Simulation summary

With PBEsol+DMFT, we obtain for a neutral Mg monovacancy in orthorhombic CaMg2MnSe4 in Fmmm, No. 69 (32-atom cell) a largest lasting moment of a d shell in the paramagnet of 4.752 μB and a largest instantaneous moment of a d shell of 4.778 μB.